{"compound": "chalcopyrite MgSnAs2", "space_group": "I-42d, #122", "method": "PBEsol", "theoretical band gap [eV]": 0.5}
{"compound": "W4Ir5Zn (110)", "space_group": "P4/mmm, #123", "system": "7.8 Å thick film", "method": "PBEsol", "theoretical band gap [eV]": 0.0}
{"compound": "BaSrCu2Si2", "system": "(11-20) thin film, roughly 8 angstroms thick", "method": "r2SCAN", "theoretical band gap [eV]": 0.0}
{"compound": "Zn6S5Te", "space_group": "C2", "system": "(100) surface, 11.6 Å film", "method": "PBEsol", "theoretical band gap [eV]": 1.9}
{"compound": "LaZnSi", "space_group": "P-6m2, #187", "method": "r²SCAN+SOC", "theoretical band gap [eV]": 0.0}
{"compound": "Y2RhSn", "space_group": "P21/m, #11", "method": "r²SCAN+SOC", "theoretical band gap [eV]": 0.0}
{"compound": "UCuGa", "space_group": "P63/mmc", "system": "(10-10) surface, 15.8 Å film", "method": "PBEsol", "theoretical band gap [eV]": 0.0}
{"compound": "CaZnAs (100)", "space_group": "C2/m, #12", "system": "9.8 Å thick film", "method": "HISS", "theoretical band gap [eV]": 0.0}
{"compound": "Hf6InPb", "space_group": "P-6m2", "method": "PBEsol", "theoretical band gap [eV]": 0.0}
{"compound": "ScZr3In3", "system": "(0001) thin film, ≈12-Å-thick layer with the outermost In substituted by Cd, indices in the ordered crystal's lattice basis", "method": "HSE06", "theoretical band gap [eV]": 0.0}
{"compound": "TiNiCu2", "space_group": "P21/m", "system": "(010) surface, 7.5 Å film", "method": "HSE06", "theoretical band gap [eV]": 0.0}
{"compound": "Co2ZnSi", "space_group": "Fm-3m", "system": "(110) surface, 7.9 Å film", "method": "LDA", "theoretical band gap [eV]": 0.0}
{"compound": "ScSeS", "space_group": "C2/m, #12", "method": "TM", "theoretical band gap [eV]": 0.2}
{"compound": "Au3Sb2", "system": "(0001) thin film, about 8 Å thick, with platinum in place of the outermost gold", "method": "HSE06", "theoretical band gap [eV]": 0.0}
{"compound": "antifluorite Li2S", "space_group": "Fm-3m", "system": "(110) surface, 16.0 Å film", "method": "WC", "theoretical band gap [eV]": 3.4}
{"compound": "Mn4Co3Ni (100)", "space_group": "I4/mmm, #139", "system": "8.0 Å thick film", "method": "r2SCAN", "theoretical band gap [eV]": 0.0}